First-principles data

Sr₂PdZnN (P2₁/m) by r²SCAN -> Vzz(Zn) -13.7 ×10²¹ V/m², Zn quadrupolar asymmetry parameter ηQ 0.74, abs(CQ) for Zn 40.5 MHz, highest NQR transition frequency for Zn 11.2 MHz, Vzz(N) 2.21 ×10²¹ V/m², N quadrupolar asymmetry parameter ηQ 0.48
BaIr₂Zn (R3̄m) by r²SCAN -> Vzz(Ba) -18.2 ×10²¹ V/m², Ba quadrupolar asymmetry parameter ηQ 0.00, abs(CQ) for Ba 104 MHz, highest NQR transition frequency for Ba 51.9 MHz, Vzz(Zn) 11.9 ×10²¹ V/m², Zn quadrupolar asymmetry parameter ηQ 0.00
AgPtIO6 (P-31c) by r²SCAN -> Vzz(Ag) -3.79 ×10²¹ V/m², Ag quadrupolar asymmetry parameter ηQ 0.00, Vzz(I) 7.97 ×10²¹ V/m², I quadrupolar asymmetry parameter ηQ 0.00, abs(CQ) for I 133 MHz, highest NQR transition frequency for I 39.8 MHz
RbLiCuBr₄ (P1̄) by r2SCAN+U+rVV10 -> Vzz(Rb) 1.85 ×10²¹ V/m², Rb quadrupolar asymmetry parameter ηQ 0.27, abs(CQ) for Rb 5.98 MHz, highest NQR transition frequency for Rb 3.03 MHz, Vzz(Li) -0.081 ×10²¹ V/m², Li quadrupolar asymmetry parameter ηQ 0.64
UO2(NO3)2·6H2O (Cmc21) by r2SCAN+rVV10 -> Vzz(U) 103 ×10²¹ V/m², U quadrupolar asymmetry parameter ηQ 0.43
Ge2SiAs3 (C2/m) by r2SCAN+rVV10 -> Vzz(Si) -0.82 ×10²¹ V/m², Si quadrupolar asymmetry parameter ηQ 0.52
NaCdCrCl6 (P-31c) by r2SCAN+U+rVV10 -> Vzz(Cr) -0.075 ×10²¹ V/m², Cr quadrupolar asymmetry parameter ηQ 0.07, abs(CQ) for Cr 0.271 MHz, highest NQR transition frequency for Cr 0.136 MHz, Vzz(Cl) -11.0 ×10²¹ V/m², Cl quadrupolar asymmetry parameter ηQ 0.83
CdSnBi₂ (I4̄2d) by r2SCAN+rVV10 -> Vzz(Cd) 0.90 ×10²¹ V/m², Cd quadrupolar asymmetry parameter ηQ 0.00, Vzz(Sn) 0.84 ×10²¹ V/m², Sn quadrupolar asymmetry parameter ηQ 0.00, Vzz(Bi) -51.0 ×10²¹ V/m², Bi quadrupolar asymmetry parameter ηQ 0.62
MgMn₃Ru₃P₄ (P6̄m2) by r²SCAN -> Vzz(Mg) 0.48 ×10²¹ V/m², Mg quadrupolar asymmetry parameter ηQ 0.00, abs(CQ) for Mg 2.32 MHz, highest NQR transition frequency for Mg 0.695 MHz, Vzz(Mn) -3.78 ×10²¹ V/m², Mn quadrupolar asymmetry parameter ηQ 0.72
La₂Pd₂Pt₄P (I4/mmm) by r²SCAN -> Vzz(La) -3.99 ×10²¹ V/m², La quadrupolar asymmetry parameter ηQ 0.00, abs(CQ) for La 19.9 MHz, highest NQR transition frequency for La 4.26 MHz, Vzz(P) -1.06 ×10²¹ V/m², P quadrupolar asymmetry parameter ηQ 0.00
C14H13O5P (P-1) by r2SCAN+rVV10 -> Vzz(P) -3.66 ×10²¹ V/m², P quadrupolar asymmetry parameter ηQ 0.39
Hf5Rh4Pd (P4/mmm) by r²SCAN -> Vzz(Pd) 0.98 ×10²¹ V/m², Pd quadrupolar asymmetry parameter ηQ 0.00, abs(CQ) for Pd 15.7 MHz, highest NQR transition frequency for Pd 4.72 MHz
Li3Tl(NO3)4 (R32) by r²SCAN -> Vzz(Li) 0.04 ×10²¹ V/m², Li quadrupolar asymmetry parameter ηQ 0.42, abs(CQ) for Li 0.039 MHz, highest NQR transition frequency for Li 0.020 MHz, Vzz(Tl) -8.34 ×10²¹ V/m², Tl quadrupolar asymmetry parameter ηQ 0.00
TaMo6 (R-3) by r²SCAN -> Vzz(Ta) 2.93 ×10²¹ V/m², Ta quadrupolar asymmetry parameter ηQ 0.00, abs(CQ) for Ta 225 MHz, highest NQR transition frequency for Ta 48.2 MHz, Vzz(Mo) -1.04 ×10²¹ V/m², Mo quadrupolar asymmetry parameter ηQ 0.21
PdAu2 (I4/mmm) by r²SCAN -> Vzz(Pd) 0.19 ×10²¹ V/m², Pd quadrupolar asymmetry parameter ηQ 0.00, abs(CQ) for Pd 3.08 MHz, highest NQR transition frequency for Pd 0.923 MHz
BaMg₂Au₂Ga₂ (R3̄m) by r²SCAN -> Vzz(Ba) -6.33 ×10²¹ V/m², Ba quadrupolar asymmetry parameter ηQ 0.00, abs(CQ) for Ba 36.1 MHz, highest NQR transition frequency for Ba 18.1 MHz, Vzz(Mg) 0.32 ×10²¹ V/m², Mg quadrupolar asymmetry parameter ηQ 0.00